{"formula": "B₆P", "sg": "R-3m", "case": "3 GPa", "xc": "PBE", "V/N [Å³/atom]": 8.6}
{"formula": "Ba2Mn3Fe12Ga2", "sg": "R-3m", "xc": "PBE", "V/N [Å³/atom]": 14.4}
{"formula": "La3Si2N3O4", "sg": "Immm", "case": "+1.5% biaxial strain in the (001) plane", "xc": "MACE-MPA-0 (machine-learned potential)", "V/N [Å³/atom]": 12.3}
{"formula": "Ru₃Ir", "sg": "Pmm2", "xc": "r2SCAN", "V/N [Å³/atom]": 13.7}